Simulation summary

- α-cristobalite SiO2(101) with 4.9 single silanols per nm², band of the antisymmetric C-H stretch of CH3 bonded to Si (6 modes per cell) at the reacting site before the step O-SiMe3* + SiCl4 → O-SiCl3* + SiMe3Cl (earlier: SiMe3(NMe2) binds at O-H and loses NMe2 as HNMe2), 1.6 nm² cell: DFT-PBEsol (remark: not checked against measurements; rough, from few k-points) integrated IR absorption intensity per cell, summed over both in-plane polarisations 15 km/mol
- amorphous InGaZnO4 with 6.9 OH per nm², band of the symmetric C-H stretch of CH3 bonded to Sn (3 modes per cell) at the reacting site before the step O-SnMe3* + H2O → O-SnMe2(OH)* + CH4 (earlier: SnMe4 binds at O-H and loses Me as CH4), 1.2 nm² cell: DFT-PBEsol (remark: not checked against measurements; one small patch, and a learned potential made the glass) infrared band strength per cell for out-of-plane polarisation 10 km/mol
- Si(111) with each topmost Si atom capped by a single H, band of the rock of CH3 bonded to Si (the higher in wavenumber of 2 such; 3 modes per cell) at the reacting site after the step Si-H* + SiMe3(NMe2) → Si-SiMe3* + HNMe2, 1.2 nm² per periodic cell: r2SCAN+rVV10 (remark: not checked against measurements; the product may have lower forms) infrared band strength per cell for out-of-plane polarisation 72 km/mol
- OH-terminated α-Al2O3(0001) with 15.3 bridging OH nm⁻², band of the Mo-O stretch of O bonded to Al and Mo (one mode per cell) at the reacting site before the step O-MoCl4* + H2O → O-MoCl3(OH)* + HCl (earlier: MoCl5 binds at O-H and loses Cl as HCl), 1.4 nm² per periodic cell: rev-vdW-DF2 (remark: not checked against measurements) infrared band strength per cell for out-of-plane polarisation 100 km/mol